Computed values

| compound | symmetry | method | result |
|---|---|---|---|
| Al3SiCN3 | Pmn2_1, no. 31 | r2SCAN+D4 | theoretical density 3.28 g/cc; decomposition energy (negative if stable) 29 meV/atom |
| Li3PdPt2 | P-3m1 | DFT (r2SCAN) | electron-phonon resistivity at 300 K 4 micro-ohm cm |
| BaCdTi2O6 | R3, no. 146 | DFT (r2SCAN) | maximum zone-center phonon frequency without the nonanalytic correction 790 1/cm; Raman shift of the strongest line from 120 to 400 cm⁻¹ 301 1/cm; scattering efficiency S of the strongest band at Raman shifts from 120 to 400 cm⁻¹ 1785.9 10⁻⁹ per cm and steradian; total Raman efficiency S_tot in the 120–400 cm⁻¹ window without LO lines 4856.2 10⁻⁹ per cm and steradian; Raman peak area ratio A(strongest, 120–400 cm⁻¹)/A(total above 50 cm⁻¹) for non-LO modes 27 % |
| K2FeGaTe4 | I-42m, no. 121 | r2SCAN+rVV10 | calculated band-gap energy 0.9 eV |